DFT results

the Cl_O defect in a-In-Ga-Zn-O with a cation ratio of In:Ga:Zn = 1:2:1 (site: O, original neighbors: Ga 1.84 Å, Ga 1.93 Å, In 2.10 Å, Zn 2.30 Å) was studied in DD-PBE0 (remark: a learned potential made the glass; not checked against measurements; one site in one model; includes a lasting rearrangement of the glass), where its Fermi level, counted upwards from the conduction band minimum, at which the ion takes two electrons and parts into a neutral O vacancy and a distant ion (charge +1) equals 0.00 eV.
substitutional F on the O site in amorphous In-Ga-O (In:Ga = 1:2) (first shell of the O site before the defect is introduced: Ga at 1.78 Å, In at 2.05 and 2.12 Å) was studied in DD-PBE0 (remark: a learned potential made the glass; not checked against measurements; one site in one model), where its Fermi level, counted upwards from the conduction band minimum, at which the ion takes two electrons and parts into a neutral O vacancy and a distant ion (charge +1) equals -0.18 eV.
Within hybrid DFT (HSE06), the F_O defect in a-In-Ga-Zn-O with a cation ratio of In:Ga:Zn = 3:1:2 (O site, originally CN = 3 with r(O–In) = 2.07, 2.13, 2.15 Å) (remark: a learned potential made the glass; not checked against measurements; one site in one model; includes a lasting rearrangement of the glass) is found to have a Fermi level, counted upwards from the conduction band minimum, at which the ion takes two electrons and parts into a neutral O vacancy and a distant ion (charge +1) of 0.97 eV.
the Cl_O defect in a-In-Ga-Zn-O with a cation ratio of In:Ga:Zn = 3:1:1 (on O site, pre-defect bond distances 1.87 Å to Ga and 2.18/2.25/2.30 Å to In) was studied in hybrid DFT (HSE06) (remark: a learned potential made the glass; not checked against measurements; one site in one model), where its Fermi level, counted upwards from the conduction band minimum, at which the ion takes two electrons and parts into a neutral O vacancy and a distant ion (charge +1) equals 0.43 eV.
Within DFT (r2SCAN), Cl on O's site in amorphous In-Ga-Zn oxide (In:Ga:Zn = 2:1:2) (mean over sites) (remark: a learned potential made the glass; not checked against measurements; some of the neutral vacancies are shallow in r2SCAN, and may ionise in a larger cell) is found to have a Fermi level, counted upwards from the conduction band minimum, at which the ion takes two electrons and parts into a neutral O vacancy and a distant ion (charge +1) of 0.73 eV.
substitutional F on the O site in amorphous In-Zn-O (In:Zn = 1:5) (at the oxygen site with four zinc nearest neighbours at 1.93, 1.99, 2.04 and 2.07 Å prior to defect formation) was studied in HISS (remark: a learned potential made the glass; not checked against measurements; one site in one model), where its Fermi level, counted upwards from the conduction band minimum, at which the ion takes two electrons and parts into a neutral O vacancy and a distant ion (charge +1) equals 1.36 eV.
the F_O defect in a-In-Ga-Zn-O with a cation ratio of In:Ga:Zn = 4:2:3 (fourfold-coordinated O site, originally 1.82 Å from Ga, 1.97 and 2.02 Å from two Zn, 2.26 Å from In) was studied in HSE06 (relaxed in HSE06) (remark: a learned potential made the glass; not checked against measurements; one site in one model), where its Fermi level, counted upwards from the conduction band minimum, at which the ion takes two electrons and parts into a neutral O vacancy and a distant ion (charge +1) equals 0.48 eV.